When thermal ALD of Mo on Mo(111) from MoCp(CO)2(NO), then H2 (doses: 10 Pa for 2 s then 100 Pa for 10 s, with 5 s purges) is calculated with a mean-field microkinetic model on RPBE//rev-vdW-DF2 (worse than guessing on published processes) (remark: this model missed its lab check; the precursor already loosens a ligand as it lands; the model has no sink for the precursor's carbon, so any that stays limits growth; no growth of Mo, with solid Mo2C favoured; that may be false, as this functional puts deposition too far uphill), the net Mo atom uptake per ALD cycle at 200 °C is 0.00 atoms/nm², the net Mo atom uptake per ALD cycle at 300 °C is 0.00 atoms/nm² and the net Mo atom uptake per ALD cycle at 400 °C is 0.00 atoms/nm².